At the r2SCAN level, ZrOsAs (P-62m, hexagonal) shows a mean atoms-in-molecules (AIM) basin volume for Zr of 13.3 Å³, a mean atoms-in-molecules (AIM) basin volume for Os of 19.2 Å³ and a mean atoms-in-molecules (AIM) basin volume for As of 17.1 Å³.
At the r²SCAN+rVV10 level, BH3Se (Pmc2_1, orthorhombic) shows a mean atoms-in-molecules (AIM) basin volume for B of 4.3 Å³, a mean atoms-in-molecules (AIM) basin volume for H of 9.3 Å³ and a mean atoms-in-molecules (AIM) basin volume for Se of 27.6 Å³.
At the r2SCAN level, SrYCuSi3 (Fmmm) shows a mean atoms-in-molecules (AIM) basin volume for Sr of 17.8 Å³, a mean atoms-in-molecules (AIM) basin volume for Y of 16.8 Å³, a mean atoms-in-molecules (AIM) basin volume for Cu of 18.9 Å³ and a mean atoms-in-molecules (AIM) basin volume for Si of 23.0 Å³.
At the r2SCAN level, Sr2Zn4Ga3Si (P-4m2, tetragonal) shows a mean atoms-in-molecules (AIM) basin volume for Sr of 18.8 Å³, a mean atoms-in-molecules (AIM) basin volume for Zn of 18.4 Å³, a mean atoms-in-molecules (AIM) basin volume for Ga of 21.6 Å³ and a mean atoms-in-molecules (AIM) basin volume for Si of 22.7 Å³.